First-principles data

Within HSE06, Cs2NaUCl6 (space group Fm-3m) is found to have a computed band gap of 3.0 eV.
In₂ZrBr₄Cl₂ (space group C2/m) was studied in HSE06, where its computed band gap equals 2.8 eV.
Within r²SCAN, HfNbAs (space group Pnma) is found to have a computed band gap of 0.0 eV.
LaAgSi (space group P6₃/mmc) was studied in r²SCAN, where its computed band gap equals 0.0 eV.
Within HSE06, Rb₃Pu(PO₄)₂ (space group C2/m) is found to have a computed band gap of 3.9 eV.
Ho₉CSb₅O₄ (space group P4/n) was studied in r²SCAN (remark: 4f levels left out), where its computed band gap equals 0.0 eV.
RbK₂GaI₄ (space group P2/m) was studied in HSE06, where its computed band gap equals 3.9 eV.
KBa₂Cr₂F₁₁ (space group I4/mmm) was studied in HSE06, where its computed band gap equals 5.9 eV.
Within HSE06, C8H16N2NiS2 (space group C2/c) is found to have a computed band gap of 3.7 eV.
Ba₃Fe₂PdO₉ (space group P3̄m1) was studied in HSE06, where its computed band gap equals 0.0 eV.
NpVI₆ (space group P3̄1m) was studied in HSE06, where its computed band gap equals 1.7 eV.
Within HSE06, K₂Pu(BO₃)₂ (space group R3̄m) is found to have a computed band gap of 2.8 eV.
Ru₂ZnSn (space group Fm3̄m) was studied in HSE06, where its computed band gap equals 0.0 eV.
Pt₃BBi (space group C2/m) was studied in HSE06, where its computed band gap equals 0.0 eV.
Within HSE06, Mn₂ZrGe₄O₁₂ (space group P4/nbm) is found to have a computed band gap of 3.4 eV.
C₁₂H₂₀O₅ (space group C2) was studied in HSE06, where its computed band gap equals 5.8 eV.